Crystal & Symmetry & Functional & Remark & FM stabilisation energy against the most favourable competing order [meV per magnetic atom] \\
\hline
V13O16 & I-43m & r2SCAN meta-GGA & - & -222 \\
Na2Co5O10 & P-1 & r2SCAN+U+rVV10 & - & -17.7 \\
ZnV7O17 & C2/m & r2SCAN+U & the magnetic order is undecided & 0.0 \\
iron monogermanide & Immm & r2SCAN meta-GGA & - & -35 \\
Ca2FeScO6 & P2_1/c & r2SCAN+U & - & -7 \\
NiAl2TiO6 & R3 & r2SCAN+U & - & -1 \\
Ba15BiCu8W8O48 & P1 & r2SCAN+U & the magnetic order is undecided & 0.3 \\
NiRh3 & Pm-3m & r2SCAN meta-GGA & - & 46 \\
CoNiBeSi & P4/nmm & r2SCAN meta-GGA & - & 28 \\
MnAs & Fm-3m & r2SCAN meta-GGA & - & 42 \\
ZrFe2Si2 & I4/mmm & r2SCAN meta-GGA & - & -14 \\